Simulation summary

formula	space group	case	theory	result
LiIrPd3CdZn2(010) surface	Cmme, orthorhombic	-	r²SCAN	specific surface energy 1.36 J/m²
dilead trioxide	P2_1/c, monoclinic	v_Pb center	the study of a defect (r2SCAN+rVV10, against HSE06's band edges)	defect formation energy E_f (E_F at midgap, most favorable chemical potentials) 2.93 eV
sodium zirconium nitride (NaZr2N3)	I4/mmm, tetragonal	(101) surface plane	r²SCAN	VBM depth below vacuum 3.97 eV
yttrium silver oxide (YAgO2)	R-3m, rhombohedral	-	HSE06 with spin-orbit coupling where it matters, at 300 K	m*_DOS,e (HSE06) 0.68 m_e